Ni$_{2}$Se$_{3}$S, neutral point defect Se$_\text{Ni}$ (next to 2 S and 4 Se) in a sheet, 36 atoms/cell; DFT (r2SCAN); height between the outermost atoms: 2.950 Å; mean outward shift of the defect site's first shell of neighbours: 0.217 Å; largest shift of a host atom: 0.257 Å
LiH2N, Ni substituting for Li in a sheet, 8.33% Ni; hybrid DFT (HSE06); height between the outermost atoms: 4.255 Å; mean distance from the doped site to its 10 nearest neighbours: 2.514 Å; change in area per atom: 0.998 %